Calculated properties

compound	symmetry	case	method	electron mass in HSE06, in the lightest direction [mₑ]	electron mass in HSE06, in the heaviest direction [mₑ]	density-of-states mass of the electrons in HSE06 [mₑ]	assured density-of-states mass of the electrons in HSE06 [mₑ]	complexity factor of the electrons in HSE06	assured complexity factor of the electrons in HSE06
ZnBaGeSe4	I222	carriers: electrons	a calculation of masses (PBEsol's bands fitted to HSE06's, with spin-orbit coupling)	0.35	0.45	0.40	0.40	1.0	1.0
cesium calcium iodide	P6_3/mmc	carriers: both	a calculation of masses (PBEsol's bands fitted to HSE06's, with spin-orbit coupling)	0.44	0.97	0.70	0.70	1.0	1.0
ZnMoN2	P63mc	carriers: both	HSE	0.33	0.93	1.58	1.58	4.5	4.5
Ca5Sb2O2	P4/mmm	carriers: both	a calculation of masses (PBEsol's bands fitted to HSE06's, with spin-orbit coupling only for holes)	0.12	0.59	0.32	0.32	1.3	1.3
Mg5SrAs4	P-3m1	carriers: electrons	a calculation of masses (PBEsol's bands fitted to HSE06's, without spin-orbit coupling)	0.28	2.25	1.71	1.71	9.1	9.1
AgLi4Cl5	I4/mmm	carriers: both	a calculation of masses (PBEsol's bands fitted to HSE06's, with spin-orbit coupling only for holes)	0.38	4.10	0.70	0.70	1.4	1.4
Mg5SrSb4	P-3m1	carriers: electrons	a calculation of masses (PBEsol's bands fitted to HSE06's, without spin-orbit coupling)	0.23	1.02	1.44	1.44	10.1	10.1